Computed values

compound	space group	functional	result
Ni2SrBaO6	P-6m2, No. 187	HSE06	computed smallest direct gap 3.21 eV; computed SOC-corrected band gap 3.07 eV
RhFeCoS4	P4122, No. 91	HSE06	computed smallest direct gap 1.14 eV
CrMnAsO6	P42nm, No. 102	HSE06	computed smallest direct gap 2.61 eV
Au2GaAlSe4	I-4	HSE06	computed smallest direct gap 0.73 eV; computed SOC-corrected band gap 0.67 eV; computed direct band gap with SOC 0.67 eV
C10H15CaNO9P2	P-1, No. 2	r²SCAN+rVV10	computed smallest direct gap 3.78 eV
GaOF	P21/c, No. 14	HSE06	computed smallest direct gap 5.05 eV; computed SOC-corrected band gap 4.95 eV
Na6Nb8O15(PO4)5	R32	HSE06	computed smallest direct gap 0.40 eV
PdBa2S3	Immm, No. 71	HSE06	computed smallest direct gap 0.66 eV; computed SOC-corrected band gap 0.41 eV; computed direct band gap with SOC 0.66 eV
Cs2CoTiS4	Fddd	r²SCAN+rVV10	computed smallest direct gap 1.55 eV
Tl3HSe2O8	Cm, No. 8	HSE06	computed smallest direct gap 4.89 eV; computed SOC-corrected band gap 4.69 eV; computed direct band gap with SOC 4.69 eV
BiCoTeO6	P-31c	HSE06	computed smallest direct gap 3.36 eV; computed SOC-corrected band gap 2.98 eV; computed direct band gap with SOC 3.13 eV
ZnNiSiO4	Cmcm	r²SCAN+U	computed smallest direct gap 3.75 eV
TaCrGaO6	P42nm, No. 102	r²SCAN+U	computed smallest direct gap 0.51 eV; computed SOC-corrected band gap 0.46 eV
MoWCrO6	P-31c, No. 163	HSE06	computed smallest direct gap 2.01 eV
PdAcBr	P-3m1, No. 164	HSE06	computed smallest direct gap 0.81 eV; computed SOC-corrected band gap 0.69 eV; computed direct band gap with SOC 0.81 eV
Sn2InNa2Cl7	Imm2, No. 44	HSE06	computed smallest direct gap 2.68 eV; computed SOC-corrected band gap 2.59 eV; computed direct band gap with SOC 2.59 eV